Q: What does DFT-PBEsol give for SnZn3Ti4O12 [Im-3]?
A: The energy of formation is -2.4 eV/atom.

Q: What does PET-MAD-S 1.6 (machine-learned potential) give for monoclinic MoW$_3$Se$_2$Te$_6$ [Pm, No. 6] (remark: doubtful: it includes the strain energy of another functional's geometry)?
A: The energy of formation is -0.3 eV/atom.

Task: estimate the rev-vdW-DF2 result for trigonal Ge$_2$SnC$_3$ [P3m1, No. 156].
Answer: energy of formation 0.8 eV/atom

Q: What does RPBE give for tetragonal TiZrPb$_2$O$_6$ [P4mm, No. 99] (remark: doubtful: it includes the strain energy of another functional's geometry)?
A: The energy of formation is -2.2 eV/atom.